Simulation summary

Within r²SCAN ΔSCF on r²SCAN+rVV10 geometries, a surface Hf atom (bonded to 5 O, and to F of the adsorbate; 1.0 Å below the adsorbate-free surface's top heavy atom) beside the adsorbed product of the step MoF6 → MoF5* + F* on bare monoclinic HfO2(-111) (coverage 0.76 per nm²) (remark: its lab check passed, but had no case like this; its calibration, in a metal, may not carry over; the product may have lower forms; less sure for a transition metal in a compound) is found to have a binding energy Eb of the hafnium 4f7/2 level with respect to the vacuum level of the surface without adsorbates (calibrated to one measured line) of 22.12 eV.